We ran DFT (r2SCAN) on monoclinic ZrV3Si2Ge2 (Pm, monoclinic) and found that its calculated band gap is 0.0 eV.
When anti-Ruddlesden-Popper Sr4Sb2O is calculated with PBE+D3(BJ), the hole effective mass (harmonic mean over directions) is 0.262 m_e.
When a two-dimensional crystal of cadmium fluoride (CdF2) (+1.6% uniaxial strain along the shortest lattice vector) is calculated with DFT (PBE), the average electron effective mass is 0.55 m_e.
We ran DFT (PBEsol) on tetragonal LaRu2Ge2 (I4/mmm, tetragonal) ((110)-plane biaxial strain: +1%) and found that its mean density of states in a window of roughly ±0.2 eV centred on E_F is 0.474 states/eV per atom, its energy relative to the unstrained structure is 2.930 meV atom⁻¹ and its mean in-plane stress (negative in compression) is 2.472 GPa.
We ran PBE0@PBE on orthorhombic TaCl2I2 (Immm, orthorhombic) and found that its calculated band gap is 2.6 eV.
We ran PET-OMat-S (machine-learned potential) on GaAl2BN4 (Pm) and found that its lowest zone-center optical phonon frequency (negative if imaginary) is -132.8 cm-1.
When a two-dimensional crystal of gallium(II) sulfide (GaS) is calculated with DFT (r2SCAN) (remark: without LO-TO splitting), the highest phonon wavenumber at q = 0 (without LO–TO splitting) is 374 cm-1.
We ran DFT (r2SCAN) on rhombohedral K3Cu3As2 (R-3m, rhombohedral) (remark: doubtful) and found that its average electron effective mass is 0.39 m_e.
We ran rigid-ion Morse (force field) on trigonal MgZn2O3 (P3m1, trigonal) (+3% biaxial strain in (10-10), no Poisson relaxation) and found that its energy relative to the unstrained structure is 18.02 meV atom⁻¹ and its mean in-plane stress (negative in compression) is 7.651 GPa.
We ran DFT (LDA) on monoclinic In5Ga3Te8 (C2, monoclinic) ([100]–[010] shear strain: +2.25%) and found that its calculated E_g^dir is 0.441 eV.
When tetragonal Sr2HfTiO6 (I4/m, tetragonal) ((001)-plane biaxial strain: -1%) is calculated with DFT (PBEsol), the lattice parameter a is 5.544 Å, the c-axis length is 8.094 Å, the crystallographic density D_x is 6.642 g/cm^3, the average nearest-neighbour interatomic distance is 2.087 Å, the distance from titanium to the closest atom in its first coordination shell is 1.942 Å and the longest Ti bond length in the first coordination shell is 1.981 Å.
When corundum-type chromia (-2.25% axial strain in the [0001] direction) is calculated with DFT (PBEsol), the mean transverse normal strain is 0.966 %.